Task: estimate the HSE06-D3(BJ)//r2SCAN+rVV10 result for the reaction O-SiH2(NHtBu)* + MeOH → O-SiH2(OMe)* + tBuNH2 (co-reactant's ligand exchange; following O-H* + SiH2(NHtBu)2 → O-SiH2(NHtBu)* + tBuNH2; the grafted Si is bonded to one O of the surface) on SiO2(101) (α-cristobalite, 4.9 single silanols/nm²) (cell area 1.63 nm²) (remark: not checked against measurements).
Answer: adsorption energy before reaction (negative if bound) -0.84 eV, reaction energy (from the separated reactants to the separated products) -0.06 eV and reaction energy (from the separated reactants to the separated products, at the best site found) -0.19 eV

Q: What does harmonic transition-state theory on r2SCAN+rVV10//rev-vdW-DF2 give for the reaction Ir(EtCp)(cod)* + O* → Ir(EtCp)* + cyclo[CH(O)CH2CH2CHCHCH2CH2CH]* on Ir(211) (cod: 1,5-cyclooctadiene) (remark: the same calculation in rev-vdW-DF2 missed its lab check on barriers; an adsorbate's ring lies on the surface, and has nearly left its metal; the barrier may be far too high, as the path may not begin at the reactant's lowest pose; only an estimate, as no saddle converged)?
A: The log10 of the forward rate constant in s⁻¹ (200 °C, per site at unit coverages) is -16.5, the log10 of the forward rate constant in s⁻¹ (300 °C, per site at unit coverages) is -11.0, the log10 of the forward rate constant in s⁻¹ (400 °C, per site at unit coverages) is -7.1 and the log10 of the backward rate constant in s⁻¹ (300 °C, per site at unit coverages) is -16.6.